Simulation summary

IrSb2O5 in Pc, no. 7 by r2SCAN+rVV10 → density 8.62 g/cm³, energy above competing phases 94 meV/atom, cohesive energy 4.70 eV/atom, states at Fermi level 0.21 per eV per atom
In3Ti2N5 in P1 by r2SCAN → density 6.07 g/cm³, energy above competing phases 66 meV/atom, cohesive energy 4.84 eV/atom, states at Fermi level 0.11 per eV per atom
Cu6ZnSn in R-3m by r2SCAN → density 9.04 g/cm³, energy above competing phases 54 meV/atom, cohesive energy 3.50 eV/atom, states at Fermi level 0.27 per eV per atom
copper tin oxide Cu2Sn2O5 in P4_2, no. 77 by r2SCAN+rVV10 → density 6.93 g/cm³, energy above competing phases 162 meV/atom, cohesive energy 4.59 eV/atom, states at Fermi level 0.04 per eV per atom
Fe3CoN in P4/mmm by r2SCAN → density 7.45 g/cm³, energy above competing phases 118 meV/atom, cohesive energy 4.74 eV/atom, states at Fermi level 0.66 per eV per atom
AgRuO(PO4) in Pnma, no. 62 by r2SCAN+rVV10 → density 5.59 g/cm³, energy above competing phases 84 meV/atom, cohesive energy 4.92 eV/atom
lanthanum manganese zinc germanide La2Mn3ZnGe4 in P-4m2, no. 115 by r2SCAN → density 6.73 g/cm³, energy above competing phases -3 meV/atom, cohesive energy 4.08 eV/atom, states at Fermi level 0.26 per eV per atom
Sb2SiTe5 in P-1, no. 2 by r2SCAN+rVV10 → density 5.79 g/cm³, energy above competing phases 13 meV/atom, cohesive energy 2.98 eV/atom
copper silicide Cu5Si2 in Pmmn, no. 59 by r2SCAN → density 7.41 g/cm³, energy above competing phases 33 meV/atom, cohesive energy 4.15 eV/atom, states at Fermi level 0.26 per eV per atom
CaZr2CN2 in P-3m1, no. 164 by r2SCAN → density 5.49 g/cm³, energy above competing phases 25 meV/atom, cohesive energy 6.60 eV/atom, states at Fermi level 0.06 per eV per atom
barium aluminum osmium oxide Ba2AlOsO6 in Fm-3m, no. 225 by r2SCAN → density 7.89 g/cm³, cohesive energy 5.83 eV/atom
ruthenium niobium oxide RuNb2O5 in P-1, no. 2 by r2SCAN → density 5.46 g/cm³, energy above competing phases 63 meV/atom, cohesive energy 6.64 eV/atom, states at Fermi level 0.14 per eV per atom
titanium tin oxide Ti2SnO6 in P2/c, no. 13 by r2SCAN+rVV10 → density 5.34 g/cm³, cohesive energy 6.26 eV/atom
SnMoO5 in P21/c by r2SCAN+rVV10 → density 5.82 g/cm³, energy above competing phases 39 meV/atom, cohesive energy 5.38 eV/atom
ThTe2I2 in C2/m, no. 12 by r2SCAN+rVV10 → density 6.14 g/cm³, energy above competing phases -10 meV/atom, cohesive energy 4.02 eV/atom
tantalum molybdenum oxide Ta2MoO7 in P4/mmm, no. 123 by r2SCAN+U+rVV10 → density 7.41 g/cm³, energy above competing phases 224 meV/atom